Computed values

We ran HSE06 hybrid DFT on Cu migration by the interstitial mechanism in zinc-blende GaSb [F-43m] (path: the lowest for long-range travel, charge +1) (remark: not checked against measurements) and found that its E_mig is 0.13 eV.